Computed values

With DD-PBE0, we obtain for an O2 molecule at an interstitial site in amorphous InGaZnO with an In:Ga:Zn ratio of 1:1:2 (average over sites adjacent to voids) (remark: a learned potential made the glass; not checked against measurements, and a related check on crystals missed) an effective correlation energy U of 0.06 eV.

With harmonic transition-state theory on rev-vdW-DF2, we obtain for the reaction Mo(N(CH3)2)4* → Mo(N(CH3)2)3* + N(CH3)2* on Mo(110) precovered with 4.6 NH per nm² (simulation cell of 1.75 nm² in the surface plane) (remark: this method missed its lab check on clean surfaces' barriers; may be too fast, as any rise to the separated fragments isn't counted) a log10 of the forward rate constant in s⁻¹ (200 °C) of 11.9, a log10 of the forward rate constant in s⁻¹ (300 °C) of 11.9, a log10 of the forward rate constant in s⁻¹ (400 °C) of 12.0 and a log10 of the reaction probability per collision from the gas (300 °C, if the layer doesn't block it) of 0.0.

With DFT-r2SCAN, we obtain for a substitutional nitrogen impurity (N_O) in amorphous In-Ga-Zn-O of composition In:Ga:Zn = 3:1:2 (Fermi level at the CB minimum, reservoirs ½N2 and ½O2) (remark: a learned potential made the glass; not checked against measurements, and a related check on crystals missed; a single hole may be bound too weakly) a standard deviation over sites of the formation energy (charge 0) of 0.12 eV.

Calculations on C–O bond scission in CO* to give C* and O* on Ir(111) at a precoverage of 3.9 C/nm² (simulation cell of 1.03 nm² in the surface plane) with harmonic transition-state theory on rev-vdW-DF2 (remark: this method missed its lab check on clean surfaces' barriers; the barrier may be too high, as the path starts above the reactants' lowest state; the search may have missed a lower arrangement of the layer) yield a log10 of the forward rate constant in s⁻¹ (200 °C) of -28.2, a log10 of the forward rate constant in s⁻¹ (300 °C) of -21.2, a log10 of the forward rate constant in s⁻¹ (400 °C) of -16.2, a log10 of the backward rate constant in s⁻¹ (300 °C, per site at unit coverages) of 0.1 and a log10 of the reaction probability per collision from the gas (300 °C, if the layer doesn't block it) of -19.9.

With scalar-relativistic PBE0, we obtain for a neutral Mg atom interacting with a neutral Sc atom in vacuum (lowest-energy state found, with respect to the isolated atoms) (remark: not checked against measurements) an interaction energy (0.45 Å apart) of 813.4 eV, an interaction energy (0.5 Å apart) of 596.5 eV, an interaction energy (0.6 Å apart) of 343.7 eV, an interaction energy (0.7 Å apart) of 216.5 eV, an interaction energy (0.8 Å apart) of 146.6 eV and an interaction energy (0.9 Å apart) of 102.8 eV.

With PW6B95-D3(BJ)//ωB97X-D3(BJ), we obtain for SiH2Cl2 + CH3 → SiHCl2 + CH4 (abstraction, gas phase) (remark: the same calculation in ωB97M-V missed its lab check on activation energies) an activation enthalpy at 298 K (from separated reactants, doublet path) of 15.1 kJ/mol.

With r²SCAN on r²SCAN+rVV10 geometries, we obtain for the reaction Si-F + NH3 → Si-NH2 + HF of one molecule with one Si-F bond in fluorinated silicate glass (SiOF) containing 7 at.% F (Si36F8O68 cell) (at one 1.58 Å bond picked for a low transition state, with the attacked Si bonded to F at 1.58, O at 1.60, O at 1.61 and O at 1.62 Å, and the leaving F to Si at 1.58 Å, the 2nd of 2 such) (remark: barely checked against measurements; the glass is a bond-switching model; other bonds change too; probably about 0.2 eV too low, to judge by coupled cluster on molecules; the highest of 2 saddles) a transition-state energy (relative to the free gas and the empty glass) of 0.69 eV and an activation barrier (from the molecule's lowest state beside the bond) of 1.00 eV.

With r²SCAN-D4//ωB97X-D3(BJ), we obtain for the gas-phase dissociative electron attachment e⁻ + SnMe3(CH2Ph) → SnMe2(CH2Ph) + CH3⁻ (remark: not checked against measurements) a thermochemical threshold energy at 0 K of 2.75 eV.